First-principles data

Within r2SCAN, Sc2AsTe (R3m) is found to have a V_zz(As) of 0.86 ×10²¹ V/m², an asymmetry parameter of the electric field gradient at As of 0.00, an abs(C_Q) for As of 6.49 MHz, a frequency of the uppermost As NQR line of 3.25 MHz, a V_zz(Te) of 4.55 ×10²¹ V/m² and an asymmetry parameter of the electric field gradient at Te of 0.00. Within r2SCAN+U, NiInGaF6 (P312) is found to have a V_zz(F) of -7.86 ×10²¹ V/m² and an asymmetry parameter of the electric field gradient at F of 0.84. Within r2SCAN, Y3Ru2Zn3 (Cmcm) is found to have a V_zz(Ru) of 5.01 ×10²¹ V/m², an asymmetry parameter of the electric field gradient at Ru of 0.65, an abs(C_Q) for Ru of 55.7 MHz and a frequency of the uppermost Ru NQR line of 15.6 MHz. Ho2Cu(SO4)2(TeO3)2 (P-1) was studied in r2SCAN+U, where its V_zz(S) equals -1.75 ×10²¹ V/m², its asymmetry parameter of the electric field gradient at S equals 0.88, its abs(C_Q) for S equals 2.94 MHz and its frequency of the uppermost S NQR line equals 1.65 MHz.